First-principles data

According to r2SCAN molecular dynamics, one impact of a neutral 25 eV Ne atom on fluorinated monoclinic HfO2(-111) with 18.3 × 10¹⁴ F atoms/cm² (incident along the normal, on a line that passes 1.14 Å from F 1.0 Å above the top and 1.30 Å from Hf 0.5 Å below the top, slab at 0 K) (remark: not checked against measurements; one trajectory, not a mean) has a relaxed depth of the Ne that stays (below the host's highest atom, negative above it) of 2.1 Å, a distance from the Ne that stays to the nearest F atom (after relaxing) of 2.16 Å, a number of the slab's bonds left broken (between the atoms that remain, after relaxing) of 2 and a number of new bonds in the slab (between the atoms that remain, after relaxing) of 1.